- YScB4 (P6/mmm, #191), neutral yttrium vacancy (V_Y), 24-atom cell, from the pure elements: r2SCAN E_f 4.00 eV